{"formula": "ordered InP₀.₅As₀.₅", "sg": "P3m1", "xc": "r2SCAN", "arithmetic mean of the Voigt and Reuss shear moduli [GPa]": 31.52, "Hill Young's modulus EH [GPa]": 81.02, "elastic stiffness constant C11 [GPa]": 111.7, "elastic stiffness constant C12 [GPa]": 41.99, "elastic stiffness constant C13 [GPa]": 34.71}
{"formula": "IrCo2", "sg": "P-3m1", "case": "-2.4% uniaxial strain along [0001]", "xc": "LDA", "remark": "not the ground state", "magnetic moment [μ_B/atom]": 0.88}
{"formula": "Na₂PNO₆", "sg": "Pm", "xc": "SevenNet-0 (machine-learned potential)", "arithmetic mean of the Voigt and Reuss shear moduli [GPa]": 6.25, "Hill Young's modulus EH [GPa]": 16.46}
{"formula": "Ag2MgC2O6", "sg": "R-3", "xc": "LDA", "effective mass of electrons [mₑ]": 0.60}